DFT results

Crystal; Symmetry; System; Theory; Remark; Anisotropic component (A∥ − A_iso)/2 of the ⁹¹Zr hyperfine tensor [MHz]
monoclinic ZrO2; -; native Zr interstitial (Zr_i), charge +3, spin 1/2, about C1 symmetry, nucleus: Zr with 7 O at 2.03 to 2.38 Å and 1 Zr at 2.57 Å, part of the defect and with the most spin; DD-PBE0 on HSE06 geometries; "hardly checked against measurements for such a metal; the orbital term is left out, and may be large; the isotropic part lacks core polarization"; -18.6
HfZrO4; Pc; vacancy of Hf, polar orthorhombic phase, Hf and Zr in alternate (001) planes, charge -3, spin 1/2, about C1 symmetry, nucleus: Zr with 7 O at 2.03 to 2.31 Å, 4.14 Å from the atom with the most spin; PBEsol on HSE06 geometries; "this charge is never the stable one; the isotropic part lacks core polarization"; -4.56